Simulation summary

At the LDA level, monoclinic ordered Sn0.5Ge0.5In2Te4 (space group P2/m) (remark: doubtful: it includes the strain energy of another functional's geometry) shows an energy of mixing from GeIn2Te4 and SnIn2Te4 in the R-3m structure of -0.206 meV/atom.